Simulation summary

| Compound | Space group | System | Theory | E_surf [J/m2] |
|---|---|---|---|---|
| Fe5NiPd2Pt2(110) | P4mm | t_film = 3.7 Å | EAM (force field) | 2.12 |
| ordered Cd0.2Hg0.4Zn0.4Se(010) | Imm2 | t_film = 6.3 Å | PET-MAD-S 1.6 (machine-learned potential) | 0.36 |